{"compound": "C8MoNb4Si3", "space_group": "No. 156", "method": "PET-OMat-S (machine-learned potential)", "formation energy [eV/atom]": 0.2}
{"compound": "MgSc2Zr", "space_group": "No. 123", "method": "SevenNet-l3i5 (machine-learned potential)", "remark": "doubtful: it relaxed to a cell whose proportions differ from the given one's by over 8%", "lowest optical phonon at the zone centre (negative if imaginary) [cm⁻¹]": 88.18}
{"compound": "Ag2TiF6", "space_group": "P-31m", "method": "HSE06", "theoretical smallest direct gap [eV]": 4.465}
{"compound": "C4Hf3Nb2", "space_group": "No. 12", "method": "r2SCAN", "mean distance from the Hf site to its first shell of neighbours [Å]": 2.301}